r2SCAN run on Ni4 P16 V1 [#15] finished: mean Bader atomic volume of vanadium = 9.2 Å³, mean Bader atomic volume of nickel = 10.5 Å³, mean Bader atomic volume of phosphorus = 15.5 Å³